{"compound": "K4MnO3I2", "space_group": "No. 12", "method": "r2SCAN+rVV10", "calculated minimum direct energy gap [eV]": 2.19}